formula & symmetry & case & method & remark & substitutional energy [eV] \\
\hline
famatinite-type Cu3AsSe4 & - & Ru atom occupying a Cu lattice site (site 2 of 2), on 1 of 12 sublattice sites & BLYP & doubtful: it includes the strain energy of another functional's geometry & 0.2 \\
GeBi2Te4 & #166 & K atom occupying a Bi lattice site, on 1 of 8 sublattice sites & r2SCAN+rVV10 & - & -0.1 \\
Bi3Se3O & #176 & F atom occupying an O lattice site, on 1 of 4 sublattice sites & SevenNet-0 (machine-learned potential) & - & -0.7 \\
alpha-FeMoO4 & C2/m & Co substituting for Fe (site 1 of 2), 1 in 4 & DFT-PBEsol & - & 0.6 \\
intermetallic CrPd9Ag2 & #123 & Fe atom occupying a Cr lattice site, on 1 of 4 sublattice sites & DFT-r2SCAN & not the ground state; doubtful: it includes the strain energy of another functional's geometry & 0.0 \\
HfZr3S4Se4 & #143 & P atom occupying a S lattice site (next to 1 Hf and 2 Zr), on 1 of 12 sublattice sites & DFT (LDA) & doubtful: it includes the strain energy of another functional's geometry & 2.3 \\
Al & #71 & substitutional Ir, on 1 of 48 sublattice sites & DFT-PBEsol & doubtful & -1.9 \\
hafnium nickel arsenide Hf2Ni9As & #123 & Mo atom occupying a Hf lattice site, on 1 of 8 sublattice sites & r2SCAN+SOC & doubtful: it includes the strain energy of another functional's geometry & 2.4 \\
Cd3Hg3S4Te2 & #156 & As atom occupying a Te lattice site (site 1 of 2), on 1 of 6 sublattice sites & DFT-PBEsol & - & 0.6 \\
beta-MoGe2 & #139 & vanadium atom occupying a Mo lattice site, on 1 of 9 sublattice sites & r2SCAN+rVV10 & - & 0.0 \\
Sc3HfC2Sb2 & #156 & Lu atom occupying a Sc lattice site (site 2 of 3), on 1 of 12 sublattice sites & PET-OMat-S (machine-learned potential) & - & 0.2 \\
SnCdSe2 & P4/mmm & Ga substituting for Cd, 1 in 8 & PET-MAD-S 1.6 (machine-learned potential) & - & 0.4 \\